formula  space group  system  method  surface formation energy [J/m²]
Ga12PdLa4  Im-3m  (111) face  r²SCAN  1.0